Calculated properties

* bare Mo(110) surface, C atom (bonded to H and 2 C, and to Mo of the surface; C-C 1.43 to 1.46 Å, C-surface Mo 2.21 Å; one of 3 alike) of intact adsorbed benzene, surface coverage 0.89 nm⁻²: PBEsol ΔSCF on r2SCAN+rVV10 geometries (remark: its lab check passed, but had no case like this) EB(C 1s) (EF = 0, calibrated to one experimental line) 284.06 eV
* bare, unpassivated (110) RuAl, C atom (bonded to O and Mo, and to 2 Ru and Al of the surface; one of 2 alike) of intact adsorbed Mo(CO)6, surface coverage 1.00 nm⁻²: r2SCAN ΔSCF on r2SCAN+rVV10 geometries (remark: its lab check passed, but had no case like this; at best metastable, as a reacted form is lower) EB(C 1s) (EF = 0, calibrated to one experimental line) 285.21 eV
* hydroxylated monoclinic HfO2(001), with 7.6 bridging OH per nm², C atom (in C6H18HfN3; bonded to 3 H and N; one of 6 alike) of the adsorbed product of the step O-H* + Hf(NMe2)4 → O-Hf(NMe2)3* + HNMe2, coverage 0.95 per nm²: PBEsol ΔSCF on r2SCAN+rVV10 geometries (remark: its lab check passed, but had no case like this; the product may have lower forms) C 1s XPS peak position on a binding-energy scale zeroed at the adsorbate-free surface's vacuum level and calibrated with one measured line 290.42 eV
* amorphous SiO₂ surface at a coverage of 4.1 OH per nm², C atom (in C7H11HfN; bonded to 3 H and N; one of 2 alike) of the adsorbed product of the step O-H* + O-Hf(C5H5)(NMe2)2* → (O)2Hf(C5H5)(NMe2)* + HNMe2 (earlier: HfCp(NMe2)3 binds at O-H and loses NMe2 as HNMe2), surface coverage 0.69 nm⁻²: r2SCAN ΔSCF on r2SCAN+rVV10 geometries (remark: its lab check passed, but had no case like this; one small patch, and a learned potential made the glass; the surface is metastable, as it has a lower form; the product may have lower forms) C 1s XPS peak position on a binding-energy scale zeroed at the adsorbate-free surface's vacuum level and calibrated with one measured line 291.25 eV
* amorphous InGaZnO₄ surface at a coverage of 6.9 OH per nm², C atom (in C5H8InO3; bonded to 3 H and C; one of 2 alike) of the adsorbed product of the step O-In(acac)2* + H2O → O-In(OH)(acac)* + Hacac (earlier: In(acac)3 binds at O-H and loses acac as Hacac), surface coverage 0.86 nm⁻²: HSE06 ΔSCF on r2SCAN+rVV10 geometries (remark: its lab check passed, but had no case like this; one small patch, and a learned potential made the glass; the surface is metastable, as it has a lower form; the product may have lower forms) C 1s XPS peak position on a binding-energy scale zeroed at the adsorbate-free surface's vacuum level and calibrated with one measured line 289.82 eV
* amorphous Al2O3 with 7.2 OH per nm², C atom (bonded to 2 H, N and C) of intact adsorbed HNEtMe, coverage 0.90 per nm²: r2SCAN ΔSCF on r2SCAN+rVV10 geometries (remark: one small patch, and a learned potential made the glass; the surface is metastable, as it has a lower form) C 1s XPS peak position on a binding-energy scale zeroed at the adsorbate-free surface's vacuum level and calibrated with one measured line 291.24 eV
* Ru(0001) surface with a 1/4 ML p(2×2) oxygen adlayer in hcp hollow sites, C atom (bonded to 3 H and Al; one of 2 alike) of intact adsorbed AlHMe2, surface coverage 0.99 nm⁻²: RPBE ΔSCF on r2SCAN+rVV10 geometries (remark: its lab check passed, but had no case like this; partly dissociated, with a bond stretched by over 18%; at best metastable, as a reacted form is lower) EB(C 1s) (EF = 0, calibrated to one experimental line) 282.73 eV
* hydroxylated MgO(111) surface with 13.1 bridging OH groups per nm², C atom (in C3H9Si; bonded to 3 H and Si; one of 3 alike) of the adsorbed product of the step O-H* + SiMe3(NMe2) → O-SiMe3* + HNMe2, surface coverage 1.09 nm⁻²: PBEsol ΔSCF on r2SCAN+rVV10 geometries (remark: its lab check passed, but had no case like this; the product may have lower forms) C 1s XPS peak position on a binding-energy scale zeroed at the adsorbate-free surface's vacuum level and calibrated with one measured line 287.97 eV
* bare Rh(111) surface, C atom (bonded to 3 H and Si; C-Si 1.87 Å; one of 3 alike) of intact adsorbed SiMe4, surface coverage 1.01 nm⁻²: PBEsol ΔSCF on r2SCAN+rVV10 geometries (remark: its lab check passed, but had no case like this; the hole is probably overscreened in this small cell; a charge-transfer final state, so the main line may lie higher) EB(C 1s) (EF = 0, calibrated to one experimental line) 284.36 eV
* 4H-SiC(000-1), with one H on each top C atom, surface C atom (bonded to 3 Si, and to O of the adsorbate; level with the adsorbate-free surface's top heavy atom) beside reacted atomic O (turned into OH (with H from the slab, on C)), coverage 1.02 per nm²: r2SCAN ΔSCF on r2SCAN+rVV10 geometries (remark: other products may be lower) C 1s XPS peak position on a binding-energy scale zeroed at the adsorbate-free surface's vacuum level and calibrated with one measured line 287.58 eV, C 1s chemical shift referenced to the substrate's own C 1s line 1.70 eV, C 1s core-level shift excluding final-state screening, relative to the same line of the substrate 1.38 eV, relaxation contribution to the C 1s chemical shift with respect to the substrate peak 0.32 eV
* clean C54-TiSi₂(001) slab, C atom (bonded to 2 C and F, and to Si of the surface) of intact adsorbed hexafluorobutadiene, surface coverage 0.64 nm⁻²: RPBE ΔSCF on r2SCAN+rVV10 geometries (remark: its lab check passed, but had no case like this; the thin slab distorts; the surface is metastable, as it has a lower form; at best metastable, as a reacted form is lower) EB(C 1s) (EF = 0, calibrated to one experimental line) 285.95 eV
* (0001)-oriented wurtzite-phase ZnO, surface-hydroxylated to 5.6 bridging OH groups/nm², C atom (in C2H5Zn; bonded to 3 H and C) of the adsorbed product of the step O-H* + ZnEt2 → O-ZnEt* + C2H6, surface coverage 0.92 nm⁻²: HSE06 ΔSCF on r2SCAN+rVV10 geometries (remark: its lab check passed, but had no case like this; the slab has an unscreened polarization field; the slab's own field lowers the top's lines by roughly 0.2 eV against the substrate's; the product may have lower forms) C 1s XPS peak position on a binding-energy scale zeroed at the adsorbate-free surface's vacuum level and calibrated with one measured line 288.28 eV
* bare, unpassivated (110) NiAl, C atom (bonded to 3 H and N) of intact adsorbed HNEtMe, surface coverage 1.08 nm⁻²: RPBE ΔSCF on r2SCAN+rVV10 geometries (remark: its lab check passed, but had no case like this; the hole is probably overscreened in this small cell) EB(C 1s) (EF = 0, calibrated to one experimental line) 286.03 eV
* Ir(111), with a quarter layer of O in fcc hollows (2×2), C atom (in C5H4N; bonded to H and 2 C; one of 3 alike) of reacted pyridine (split into C5H4N (on Ir and O) and H (on Ir)), coverage 0.98 per nm²: r2SCAN ΔSCF on r2SCAN+rVV10 geometries (remark: its lab check passed, but had no case like this; other products may be lower) EB(C 1s) (EF = 0, calibrated to one experimental line) 283.89 eV
* bare, unpassivated (100) TiN, C atom (bonded to O and Co, and to Ti of the surface) of intact adsorbed CoCp(CO)2, surface coverage 0.86 nm⁻²: r2SCAN ΔSCF on r2SCAN+rVV10 geometries (remark: its lab check passed, but had no case like this; partly dissociated, with a bond stretched by over 18%) EB(C 1s) (EF = 0, calibrated to one experimental line) 285.94 eV
* bare NiSi(010), in the setting Pnma, whose b is the shortest axis, C atom (in CH3Zn; bonded to 3 H and Zn, and to Ni of the surface) of reacted ZnMe2 (split into CH3Zn (on Ni and Si) and CH3 (on Si)), coverage 0.89 per nm²: PBEsol ΔSCF on r2SCAN+rVV10 geometries (remark: its lab check passed, but had no case like this; the thin slab distorts; the surface is metastable, as it has a lower form; other products may be lower) EB(C 1s) (EF = 0, calibrated to one experimental line) 283.42 eV
* clean (100) surface of silicon with p(2×2) ordering of buckled dimers, C atom (bonded to H, 2 C and Ru; one of 9 alike) of intact adsorbed RuCp2, surface coverage 0.85 nm⁻²: HSE06 ΔSCF on r2SCAN+rVV10 geometries (remark: its lab check passed, but had no case like this; partly dissociated, with a bond stretched by over 18%) C 1s XPS peak position on a binding-energy scale zeroed at the adsorbate-free surface's vacuum level and calibrated with one measured line 290.10 eV
* gaseous dimethylsilane (SiH2Me2), C atom (bonded to 3 H and Si; one of 2 alike), in the isolated-molecule limit: RPBE ΔSCF on r2SCAN+rVV10 geometries C 1s core-electron binding energy (CEBE) relative to vacuum after calibration to a single measured line 290.13 eV, C 1s XPS peak shift in binding energy, referenced to C with 4 bonded H neighbours in CH₄ vapour -0.71 eV
* bare AlN(10-10), C atom (bonded to 2 O and C, and to N of the surface) of intact adsorbed acetic acid, coverage 1.08 per nm²: r2SCAN ΔSCF on r2SCAN+rVV10 geometries (remark: its lab check passed, but had no case like this; at best metastable, as a reacted form is lower) C 1s XPS peak position on a binding-energy scale zeroed at the adsorbate-free surface's vacuum level and calibrated with one measured line 292.64 eV
* bare Co(0001) surface, C atom (bonded to H and 2 C, and to 2 Co of the surface) of intact adsorbed acetylacetone (enol), surface coverage 1.19 nm⁻²: PBEsol ΔSCF on r2SCAN+rVV10 geometries (remark: its lab check passed, but had no case like this) EB(C 1s) (EF = 0, calibrated to one experimental line) 284.62 eV
* bare W(110) surface, C atom (bonded to 3 H and N; one of 2 alike) of intact adsorbed 1,3-dimethylimidazol-2-ylidene, surface coverage 0.88 nm⁻²: PBEsol ΔSCF on r2SCAN+rVV10 geometries (remark: its lab check passed, but had no case like this) EB(C 1s) (EF = 0, calibrated to one experimental line) 286.02 eV
* gaseous tetraethylgermane (GeEt4), C atom (bonded to 3 H and C; one of 4 alike), isolated molecule: PBEsol ΔSCF on r2SCAN+rVV10 geometries C 1s core-electron binding energy (CEBE) relative to vacuum after calibration to a single measured line 290.37 eV, C 1s XPS peak shift in binding energy, referenced to C with 4 bonded H neighbours in CH₄ vapour -0.47 eV
* gaseous tetrakis(dimethylamido)zirconium (Zr(NMe2)4), C atom (bonded to 3 H and N; one of 8 alike), in the isolated-molecule limit: r2SCAN ΔSCF on r2SCAN+rVV10 geometries (remark: its lab check passed, but lacked some of these elements) C 1s core-electron binding energy (CEBE) relative to vacuum after calibration to a single measured line 290.82 eV, C 1s XPS peak shift in binding energy, referenced to C with 4 bonded H neighbours in CH₄ vapour -0.03 eV, C 1s XPS shift due to initial-state effects, relative to C with 4 bonded H neighbors in CH₄ vapor 0.88 eV, C 1s final-state shift (screening part only) vs. C bonded to 4 H in CH₄(g) -0.91 eV